First-principles data

According to r²SCAN with HSE06 band edges, hydrogen in an interstitial position (Hᵢ) in K2NiF4-type calcium orthogermanate (optimal growth conditions for forming the defect) has a formation energy (EF = Eg/2) of 1.24 eV.
At the HSE06 level, a CaMg₃(CO₃)₄(011̄2) slab (R32) (terminated by half a plane of O over MgC, half a plane of O and O, from the bulk band edges) shows a VBM depth below vacuum of 7.60 eV.
According to HSE06, a nitrogen monovacancy (V_N) in ZnGa₃ON₃ (P1) (at (0.15, 0.33, 0.44), Wyckoff 1a) (remark: further charges may be stable) has a (+1/+3) CTL above the VBM of 0.39 eV, a (+1/+3) CTL below the CBM of 2.22 eV, a (0/+1) CTL above the VBM of 2.58 eV and a (0/+1) CTL below the CBM of 0.03 eV.
According to r²SCAN, a Zr₅Pb₃S(0001) slab (P6₃/mcm) (terminated by half a plane of Zr₂S over Zr₃Pb₃) has a work function Φ of 3.45 eV.